LaNb2Si2C (No. 123)
functional: MACE-MPA-0 (machine-learned potential)
formation energy per atom: -0.68 eV atom⁻¹